Simulation summary

Within DFT-PBEsol, the Ca-Mg-Bi compound CaMg2Bi2 (P-3m1) (remark: without LO-TO splitting) is found to have a highest Γ-point phonon frequency of 233 1/cm.